Computed values

tetragonal BaV4O9 (P4/n) | r2SCAN+U | largest atomic moment 0.70 μB | magnetisation 0.00 T | lead of parallel spins over the best other order -2 meV per magnetic atom
trigonal Hf2Pt4InSn (P-3m1) | r²SCAN | shear modulus 59 GPa | Young's modulus 161 GPa
tetragonal silicon disulfide (I-4), (101) surface | r²SCAN | surface energy 0.20 J/m2
tetragonal ZrNb9 (P4/m), (121) surface | r²SCAN | work function 4.49 eV